[DFT (PBEsol)] Cu3SeF2 (space group Immm) (remark: without LO-TO splitting): highest Γ-point phonon frequency = 317 cm-1